Calculated properties

ditantalum silicide (Ta₂Si) (I4/mcm, no. 140) by OFR2 -> density of states within about 0.4 eV of the Fermi level 0.580 states/eV per atom
Pd₂B (Pnnm, no. 58), C_{B}, 1 in 8 by r²SCAN+SOC -> density of states within about 0.4 eV of the Fermi level 0.257 states/eV per atom
NbRhNi₄ (F4̄3m, no. 216), Pd_{Rh}, 1 in 4 by BEEF-vdW -> density of states within about 0.4 eV of the Fermi level 1.195 states/eV per atom
Ta₂Nb₃VC₃ (P3m1, no. 156), Nb_{Ta}⁰ (site 2 of 2), 36-atom cell by r²SCAN-L -> density of states within about 0.4 eV of the Fermi level 0.431 states/eV per atom
Hf₂Cu₂GeSiBiSb (I2₁2₁2₁, no. 24) by HSE06 -> density of states within about 0.4 eV of the Fermi level 0.192 states/eV per atom
WPdNi6 (P4/mmm), Pt substituting for Pd, 1 in 4 by PBEsol -> density of states within about 0.4 eV of the Fermi level 1.071 states/eV per atom
CaF2-type cobalt disilicide, Pt_{Si}, 1 in 16 by PBEsol -> density of states within about 0.4 eV of the Fermi level 0.377 states/eV per atom
Au₇AgIn₂Sn₂ (C2/m, no. 12), Al_{Sn}, 1 in 4 by r2SCAN (remark: doubtful) -> density of states within about 0.4 eV of the Fermi level 0.363 states/eV per atom
InAl₂ (P3̄m1, no. 164) by AM05 -> density of states within about 0.4 eV of the Fermi level 0.417 states/eV per atom
Mg₃Zr₄ (P6₃/m, no. 176), Vac_{Mg}⁰, 28-atom cell by PBEsol -> density of states within about 0.4 eV of the Fermi level 0.957 states/eV per atom
Nb₄AlC₃ MAX phase, Co_{Al}, 16.7% Co by HSE12 -> density of states within about 0.4 eV of the Fermi level 0.208 states/eV per atom, spin polarisation near the Fermi level -8.17 %, net spin moment of the cell 2.897 μB, largest spin moment on one atom 2.639 μB
Ag₅Te₂S (C2/c, no. 15) by PBEsol -> density of states within about 0.4 eV of the Fermi level 0.369 states/eV per atom
LaIrCoP₂ (I4̄m2, no. 119) by vdW-DF -> density of states within about 0.4 eV of the Fermi level 0.696 states/eV per atom
GeSi3C3Sn (Pm), As substituting for Sn, 1 in 4 by PBEsol+D3(BJ) -> density of states within about 0.4 eV of the Fermi level 0.085 states/eV per atom
CoPdNi₆ (Cmmm, no. 65), Vac_{Co}⁰, 32-atom cell by r2SCAN -> density of states within about 0.4 eV of the Fermi level 1.067 states/eV per atom, spin polarisation near the Fermi level -73.54 %, net spin moment of the cell 24.33 μB, largest spin moment on one atom 2.011 μB
HfScZnAl₃ (R3m, no. 160) by LDA -> density of states within about 0.4 eV of the Fermi level 0.624 states/eV per atom, energy of mixing from Sc2ZnAl3 and Hf2ZnAl3 in the R-3m structure 20.35 meV/atom
Sn3Si4C3 (P1), neutral Si vacancy (site 3 of 4), 30-atom cell by AM05 (remark: doubtful: a label or description may not fit the structure that was computed) -> density of states within about 0.4 eV of the Fermi level 0.211 states/eV per atom
Sc6Al2CN (Fm-3m) by r2SCAN -> density of states within about 0.4 eV of the Fermi level 0.346 states/eV per atom
Pt₃Ag₅ (R3̄m, no. 166), Vac_{Pt}⁰, 32-atom cell by HSE06 -> density of states within about 0.4 eV of the Fermi level 0.325 states/eV per atom
NaCl-type scandium phosphide, Se_{P}, 1 in 27 by PBEsol -> density of states within about 0.4 eV of the Fermi level 0.148 states/eV per atom
WMo2CrN4 (P3m1), C substituting for N (site 5 of 8), 4.17% C by v2-sregTM (remark: doubtful: the average over energy may be far from the value at the Fermi level itself, and can even change the other way) -> density of states within about 0.4 eV of the Fermi level 0.467 states/eV per atom
FeCoNi₄ (P3m1, no. 156), Ru_{Fe}, 11.1% Ru by r2SCAN -> density of states within about 0.4 eV of the Fermi level 1.040 states/eV per atom, spin polarisation near the Fermi level -70.07 %, net spin moment of the cell 65.72 μB, largest spin moment on one atom 2.883 μB
Nb3Au (Pm-3n), Zr substituting for Au, 12.5% Zr by HSE06 -> density of states within about 0.4 eV of the Fermi level 0.918 states/eV per atom
Pt₇Ag₅ (P2/m, no. 10), Pd_{Ag} (next to 5 Ag and 7 Pt), 1 in 10 by HSE06 -> density of states within about 0.4 eV of the Fermi level 0.592 states/eV per atom
cubic Laves phase NbCo₂, Lu_{Nb}, 1 in 8 by HSE06 (remark: doubtful: the cells may be in different spin or electronic states, so their differences needn't come from the stated change) -> density of states within about 0.4 eV of the Fermi level 0.570 states/eV per atom, net spin moment of the cell 27.58 μB
YScPd₄Sn₂ (R3̄m, no. 166), Sb_{Sn}, 1 in 8 by HSE06 -> density of states within about 0.4 eV of the Fermi level 0.360 states/eV per atom
Ti₂V₃C₄ (C2/m, no. 12), Cr_{V} (5-fold site), 1 in 9 by HISS -> density of states within about 0.4 eV of the Fermi level 0.256 states/eV per atom
Ni₃Sb₂As₂ (P2₁/c, no. 14) by HSE06 -> density of states within about 0.4 eV of the Fermi level 0.366 states/eV per atom
SrAgIn₂ (Cmcm, no. 63), In_{Ag}⁰, 32-atom cell by EV93 -> density of states within about 0.4 eV of the Fermi level 0.383 states/eV per atom
Zr₃W₃C₅ (Cm, no. 8), Hf_{Zr} (site 1 of 2), 16.7% Hf by revTPSS -> density of states within about 0.4 eV of the Fermi level 0.371 states/eV per atom
NiAs-type titanium monosulfide, Se_{S}, 4.17% Se by r²SCAN+SOC -> density of states within about 0.4 eV of the Fermi level 0.611 states/eV per atom
Mo₂RuCu (P4mm, no. 99) by PBEsol -> density of states within about 0.4 eV of the Fermi level 0.979 states/eV per atom